Simulation summary

## hexagonal GaN, Ca_Ga-F_i, Cs-symmetric defect, net charge -2
r²SCAN results
remark: further local modes may be missing
mean separation of the defect's fluorine atom from 2 neighbouring gallium atoms: 1.998 angstrom
net μ_spin: 0 μB